Computed values

According to r2SCAN + transition-state theory with r2SCAN vibrations, TiSi (titanium monosilicide) (Pnma) (0.2 at% Ti above stoichiometry) (remark: this method missed its lab check on diffusion in compounds; leaves out a mechanism that could be faster; a lower path may exist; uses lower magnetic states in which it wasn't relaxed) has an Ea of Ti net-transport diffusivity (not tracer) at 300 °C, ∥ c of 3.09 eV, a lg D of Ti parallel to c at 100 °C, mass-transport diffusivity rather than tracer diffusivity, D in cm² s⁻¹ of -45.8, a lg D of Ti parallel to c at 300 °C, mass-transport diffusivity rather than tracer diffusivity, D in cm² s⁻¹ of -31.1, a lg D of Ti parallel to c at 400 °C, mass-transport diffusivity rather than tracer diffusivity, D in cm² s⁻¹ of -27.1, an Arrhenius pre-exponential term for net Ti transport diffusivity along [001], not tracer diffusivity of 0.0001 cm²/s and an activation volume for net-transport (non-tracer) diffusion of Ti along the c axis of 0.70 atomic volumes.